ordered Ga₀.₁₂₅Al₀.₈₇₅N (space group Cm, No. 8), interstitial Na atom, an ordered alloy; DD-RSH-CAM (remark: the carriers may be the host's own; a lower state may be missing; a further charge may be stable; this method missed its lab check); only stable charge state q 1 e
2H-WS₂, Te incorporated on the S sublattice; HSE06 hybrid DFT; only stable charge state q 0.00 e
diamond-cubic Ge (space group Fd-3m), Pb on Ge's site; r²SCAN with HSE06 band edges (remark: this method missed its lab check); only stable charge state q 0.00 e
InSb-I, B incorporated on the In sublattice; r²SCAN+rVV10 with HSE06 band edges (remark: this method missed its lab check); only stable charge state q 0.00 e
α-GeTe, vanadium incorporated on the Ge sublattice; DD-RSH-CAM (remark: this method missed its lab check); only stable charge state q 0.00 e
zinc-blende AlP, As incorporated on the P sublattice; DD-RSH-CAM; only stable charge state q 0.00 e
GeAsSe (space group Pnna, No. 52), interstitial Na atom; DD-RSH-CAM (remark: the carriers may be the host's own; a lower state may be missing; a further charge may be stable; this method missed its lab check); only stable charge state q 1 e
ordered Ge₀.₂₅Si₀.₇₅ (space group P4̄m2, No. 115), interstitial Pd atom, an ordered alloy; r²SCAN with HSE06 band edges (remark: a lower state may be missing; a further charge may be stable; this method missed its lab check); only stable charge state q 0.00 e
zinc-blende InAs (space group F-43m), Al on In's site; r²SCAN+rVV10 with HSE06 band edges (remark: this method missed its lab check); only stable charge state q 0.00 e
orthorhombic SrBi₂Ta₂O₉ (space group Cmc2₁, No. 36), Ca incorporated on the Sr sublattice; r²SCAN with HSE06 band edges (remark: a further charge may be stable); only stable charge state q 0.00 e
cubic GaP, In incorporated on the Ga sublattice; r²SCAN with HSE06 band edges; only stable charge state q 0.00 e
bromellite (BeO), interstitial Na atom; r²SCAN with HSE06 band edges (remark: the carriers may be the host's own; a lower state may be missing; a further charge may be stable); only stable charge state q 1 e